Simulation summary

DFT (r2SCAN) gives Pt3IrS8 (P2/m) an average volume per atom of 19.3 Å³/atom.
phonons alone in r2SCAN, at 300 K gives Zr2CdC (R-3m) (spin-orbit: if heavy) a r2SCAN electron-phonon resistivity at 300 K, SOC-corrected where applicable of 34.07 micro-ohm cm and an electronic mean free path ℓ at T = 300 K from r²SCAN, with any spin–orbit coupling correction included of 6.8 nm.
DFT (r2SCAN) predicts that Li₃Y₁₃O₁₀N₆ (P4/mmm, No. 123) has an energy width ΔE of the transparent range above the lowest plasmon resonance of 1.50 eV, a width of the photon-energy interval showing hyperbolic behaviour of 0.00 eV, a chroma in the L*a*b* color space of 31, a color coordinate L* of 37, an a* of 23 and a colour coordinate b* of 21.
HSEsol predicts that pyrite-type magnesium ditelluride has a net magnetic moment μ of 0.00 μB per atom.